clean Ru(0001) surface, surface Ru atom (bonded to H and 9 Ru, and to Si of the adsorbate; 0.1 Å above the adsorbate-free surface's top heavy atom; one of 2 alike) beside reacted SiH2(NMe2)2 (split into C4H13N2Si (on Ru) and H (on Ru)), coverage 0.99 per nm² by PBEsol ΔSCF on r²SCAN+rVV10 geometries (remark: its lab check passed, but had no case like this; other products may be lower) -> Ru 3d5/2 XPS peak position on a Fermi-referenced binding-energy scale calibrated with one measured line 279.62 eV, ruthenium 3d5/2 core-electron binding energy shift (ΔCEBE) from the same level in the substrate -0.37 eV